Compound	Symmetry	Functional	Absorption cross section per unit volume of a small sphere in water from 400 to 700 nm [μm²/μm³]	Absorption cross section per unit volume of a small sphere in water from 700 to 1350 nm [μm²/μm³]
AuLi2Sb	F-43m	r2SCAN	11	5.2
Ir3Y4Ge	Pmm2	r2SCAN	14	4.1
CaPd2P	Pnma	r2SCAN	15	6.7
Ca2MgPt2	Immm	r2SCAN	24	8.2